| compound | symmetry | functional | result |
|---|---|---|---|
| Ba₄Sr₂La₂Co₄O₁₅ | Cc, no. 9 | r2SCAN+U | mean Bader charge (Ba) 1.56 e; mean Bader charge (Sr) 1.60 e; mean Bader charge (La) 2.11 e; mean Bader charge (Co) 1.55 e; mean Bader charge (O) -1.32 e |
| Sr7Ir4O19 | P-1 | r2SCAN | mean Bader charge (Sr) 1.65 e; mean Bader charge (Ir) 2.24 e; mean Bader charge (O) -1.08 e |
| Mo₂OsB₂ | Pnnm, no. 58 | r2SCAN | mean Bader charge (Mo) 0.87 e; mean Bader charge (Os) -0.53 e; mean Bader charge (B) -0.60 e |
| LaPd3P | Aea2 | r2SCAN | mean Bader charge (La) 1.68 e; mean Bader charge (Pd) -0.44 e; mean Bader charge (P) -0.38 e |
| Cu₄AgSb | F4̄3m, no. 216 | r2SCAN | mean Bader charge (Cu) -0.04 e; mean Bader charge (Ag) 0.05 e; mean Bader charge (Sb) 0.10 e |
| Ca₂Cu₂O₅ | Pna2₁, no. 33 | r2SCAN | mean Bader charge (Ca) 1.59 e; mean Bader charge (Cu) 1.26 e; mean Bader charge (O) -1.14 e |
| SrAg₁₀Al₂ | Fmmm, no. 69 | r2SCAN | mean Bader charge (Sr) 1.42 e; mean Bader charge (Ag) -0.33 e; mean Bader charge (Al) 0.93 e |
| Mn₆GaGe | P6̄m2, no. 187 | r2SCAN | mean Bader charge (Mn) 0.23 e; mean Bader charge (Ga) -0.53 e; mean Bader charge (Ge) -0.85 e |
| C10H18N8NiO2 | P-1 | r2SCAN+rVV10 | mean Bader charge (Ni) 0.95 e; mean Bader charge (C) 0.47 e; mean Bader charge (O) -0.55 e; mean Bader charge (N) -0.75 e; mean Bader charge (H) 0.08 e |
| LaMg₆Ge₂ | P4/mmm, no. 123 | r2SCAN | mean Bader charge (La) 1.41 e; mean Bader charge (Mg) 0.55 e; mean Bader charge (Ge) -2.36 e |
| AgGa₂Al₃ | C2/m, no. 12 | r2SCAN | mean Bader charge (Ag) -0.75 e; mean Bader charge (Ga) -0.65 e; mean Bader charge (Al) 0.69 e |
| Hg₂Mo₂O₇ | P2/c, no. 13 | r2SCAN | mean Bader charge (Hg) 0.68 e; mean Bader charge (Mo) 2.82 e; mean Bader charge (O) -1.00 e |
| K₃(S₂O₇)(HSO₄) | P2₁/c, no. 14 | r2SCAN | mean Bader charge (K) 0.91 e; mean Bader charge (H) 0.68 e; mean Bader charge (S) 4.00 e; mean Bader charge (O) -1.40 e |
| SnGe2Te3 | P-3m1 | r2SCAN+rVV10 | mean Bader charge (Sn) 0.67 e; mean Bader charge (Ge) 0.43 e; mean Bader charge (Te) -0.51 e |
| Mn2TiS4 | Imma | r2SCAN | mean Bader charge (Mn) 1.27 e; mean Bader charge (Ti) 1.87 e; mean Bader charge (S) -1.11 e |
| HfCoAs₂ | P4/nmm, no. 129 | r2SCAN | mean Bader charge (Hf) 1.75 e; mean Bader charge (Co) -0.13 e; mean Bader charge (As) -0.81 e |